First-principles data

Within PBE+D3, Cd1 Se1 Te1 Zn1 (space group P3m1, trigonal) (+1.6% strain applied along the [11-20] axis) is found to have an energy relative to the unstrained cell of 0.935 meV/atom and a uniaxial stress, positive in tension of 0.747 GPa.
Within CHGNet 0.3.0 (machine-learned potential), PbSb2O6-type CaSb2O6 (space group P-31m) (+1.6% biaxial strain in the (10-10) plane) is found to have an energy relative to the unstrained cell of 2.800 meV/atom and a mean in-plane stress, positive in tension of 1.997 GPa.
GaP (space group R-3m) (-0.75% biaxial strain in the (0001) plane) was studied in DFT (PBEsol), where its energy relative to the unstrained cell equals 1.508 meV/atom and its mean in-plane stress, positive in tension equals -1.460 GPa.
Within WC, zincblende InSb (space group F-43m, cubic) (+1% strain applied along the [110] axis) is found to have an energy relative to the unstrained cell of 0.422 meV/atom and a uniaxial stress, positive in tension of 0.544 GPa.